{"compound": "CaPt2Zn4", "space_group": "P42/mnm", "system": "(100) surface plane", "method": "r2SCAN", "remark": "on (100), next to Pt", "energy barrier for H2 dissociation from the molecularly adsorbed state (r²SCAN) [eV]": 0.38, "energy barrier for dissociating gaseous H2 on the surface (r²SCAN) [eV]": 0.283, "H2 dissociated-state energy with the fragments next to each other (r2SCAN meta-GGA) [eV]": -0.17, "r2SCAN TS energy for H2 dissociation relative to the gas-phase molecule and clean surface [eV]": 0.28}
{"compound": "SrZnAsF", "space_group": "P4/nmm", "system": "(102) surface plane", "method": "r2SCAN", "remark": "on (102), next to As and Zn", "energy barrier for H2 dissociation from the molecularly adsorbed state (r²SCAN) [eV]": 1.13, "energy barrier for dissociating gaseous H2 on the surface (r²SCAN) [eV]": 1.033, "r2SCAN TS energy for H2 dissociation relative to the gas-phase molecule and clean surface [eV]": 1.03}
{"compound": "rock salt yttrium(III) nitride", "system": "(100) surface plane", "method": "r2SCAN", "remark": "on (100), next to N and Y", "energy barrier for H2 dissociation from the molecularly adsorbed state (r²SCAN) [eV]": 0.35, "H2 dissociated-state energy with the fragments next to each other (r2SCAN meta-GGA) [eV]": -0.04, "r2SCAN TS energy for H2 dissociation relative to the gas-phase molecule and clean surface [eV]": 0.28}
{"compound": "layered double perovskite La2CuSnO6", "system": "(001) surface plane", "method": "r2SCAN", "remark": "on (001), next to La and O", "energy barrier for H2 dissociation from the molecularly adsorbed state (r²SCAN) [eV]": 0.45, "energy barrier for dissociating gaseous H2 on the surface (r²SCAN) [eV]": 0.256, "r2SCAN TS energy for H2 dissociation relative to the gas-phase molecule and clean surface [eV]": 0.26}
{"compound": "Y3Rh", "space_group": "Pnma", "system": "(010) surface plane", "method": "r2SCAN", "remark": "on (010), next to Y", "energy barrier for H2 dissociation from the molecularly adsorbed state (r²SCAN) [eV]": 0.08, "H2 dissociated-state energy with the fragments next to each other (r2SCAN meta-GGA) [eV]": -1.83, "r2SCAN TS energy for H2 dissociation relative to the gas-phase molecule and clean surface [eV]": -0.08}
{"compound": "YZr4N4", "space_group": "I4/m", "system": "(310) surface plane", "method": "r2SCAN", "remark": "on (310), next to Zr", "energy barrier for H2 dissociation from the molecularly adsorbed state (r²SCAN) [eV]": 0.24, "energy barrier for dissociating gaseous H2 on the surface (r²SCAN) [eV]": 0.05, "r2SCAN TS energy for H2 dissociation relative to the gas-phase molecule and clean surface [eV]": 0.05}
{"compound": "Ga2Ti7O6", "space_group": "C2/m", "system": "(20-1) surface plane", "method": "r2SCAN", "remark": "on the O side of (20−1), next to Ti", "energy barrier for H2 dissociation from the molecularly adsorbed state (r²SCAN) [eV]": 0.03, "H2 dissociated-state energy with the fragments next to each other (r2SCAN meta-GGA) [eV]": -1.52, "r2SCAN TS energy for H2 dissociation relative to the gas-phase molecule and clean surface [eV]": -0.24}
{"compound": "Zr2NbB6", "space_group": "P6/mmm", "system": "(10-13) surface plane", "method": "r2SCAN", "remark": "on (10−13), next to B and Nb", "energy barrier for H2 dissociation from the molecularly adsorbed state (r²SCAN) [eV]": 0.39, "energy barrier for dissociating gaseous H2 on the surface (r²SCAN) [eV]": 0.02, "r2SCAN TS energy for H2 dissociation relative to the gas-phase molecule and clean surface [eV]": 0.02}
{"compound": "Sc10Sn3Sb3", "space_group": "P-62m", "system": "(0001) surface plane", "method": "r2SCAN", "remark": "on the Sc side of (0001), next to Sc", "energy barrier for H2 dissociation from the molecularly adsorbed state (r²SCAN) [eV]": 0.00, "H2 dissociated-state energy with the fragments next to each other (r2SCAN meta-GGA) [eV]": -1.59, "r2SCAN TS energy for H2 dissociation relative to the gas-phase molecule and clean surface [eV]": -0.19}
{"compound": "MnWN2", "space_group": "Pbcm", "system": "(001) surface plane", "method": "r2SCAN", "remark": "on (001), next to Mn", "energy barrier for H2 dissociation from the molecularly adsorbed state (r²SCAN) [eV]": 0.03, "r2SCAN TS energy for H2 dissociation relative to the gas-phase molecule and clean surface [eV]": -0.41, "H2 dissociated-state energy with the fragments next to each other (r2SCAN meta-GGA) [eV]": -1.18}
{"compound": "tetragonal spinel Cu2GeO4", "system": "(112) surface plane", "method": "r2SCAN", "remark": "on (112), next to Cu and O", "energy barrier for H2 dissociation from the molecularly adsorbed state (r²SCAN) [eV]": 0.60, "r2SCAN TS energy for H2 dissociation relative to the gas-phase molecule and clean surface [eV]": 0.51}
{"compound": "Gd4As3", "space_group": "I-43d", "system": "(211) surface plane", "method": "r2SCAN", "remark": "on the second side of (211), next to Gd", "energy barrier for H2 dissociation from the molecularly adsorbed state (r²SCAN) [eV]": 0.26, "energy barrier for dissociating gaseous H2 on the surface (r²SCAN) [eV]": 0.076, "H2 dissociated-state energy with the fragments next to each other (r2SCAN meta-GGA) [eV]": -1.57, "r2SCAN TS energy for H2 dissociation relative to the gas-phase molecule and clean surface [eV]": 0.08}